Formula; Symmetry; Functional; Formation energy [eV/atom]
titanium ruthenium oxide Ti4RuO2; No. 139; r2SCAN; -1.85
calcium magnesium tin oxide Ca5MgSnO8; No. 71; HSE06; -2.70
ordered Hf0.5Zr0.5Ni3; No. 194; r2SCAN; -0.47
ThPd5Cd2; Pbam; r2SCAN; -0.55
PdThOTe; No. 129; HSE06; -2.16
SrNiO3; R-3m; r²SCAN+U; -1.81
barium magnesium vanadium nitride BaMgVN3; No. 63; r2SCAN; -1.06
SrMn15S16; R-3m; HSE06; -1.22
KFe4B4; P42/n; r2SCAN; 0.09
ordered CsPt2Ge1.5Si0.5; No. 62; r2SCAN; -0.53
copper oxide Cu3O; No. 119; r2SCAN; -0.25
Cs7AsTe2; No. 10; r²SCAN+rVV10; -0.92
SbSe2; No. 12; r²SCAN+rVV10; -0.22
strontium lanthanum chromium oxide SrLa3Cr4O12; No. 8; r2SCAN; -3.06
La14Bi4O12S15; C2/m; r²SCAN+rVV10; -2.69
CaMg3Cd4Ge8N16; No. 1; HSE06+D3; -0.41
CaSiTeO6; P-6c2; r2SCAN; -2.30
Zn3OH2(OH)2; No. 44; r2SCAN; -0.91
Ni3Cd2Sn intermetallic; No. 191; r2SCAN; -0.09
SbB7O12; P1; r2SCAN; -2.38
PtCuZn2 intermetallic; No. 225; r²SCAN+rVV10; -0.38
K2VO(P2O7); No. 19; r²SCAN+U; -2.56
Li2Ga2Ge2Si8Se2S; P-3m1; r²SCAN+rVV10; -0.39
cesium zinc titanium telluride Cs2ZnTiTe4; No. 70; r2SCAN; -1.04